Calculated properties

At the HSE06 level, the point defect F_i in cubic dysprosium sesquioxide shows a distance between F and its nearest neighbor Dy in the 0 charge state of 2.33 Å and a distance between F and its nearest neighbor Dy in the -1 charge state of 2.33 Å.